Within r²SCAN, MgCu2-type ScAl₂ (-0.75% [111] uniaxial strain) is found to have a density of states N(E) averaged over approximately E_F ± 0.2 eV of 0.553 states/eV per atom.
Within r²SCAN, rock-salt LaS (space group Fm-3m) is found to have a density of states N(E) averaged over approximately E_F ± 0.2 eV of 0.545 states/eV per atom and an average Fermi velocity of 7.365 10⁵ m/s.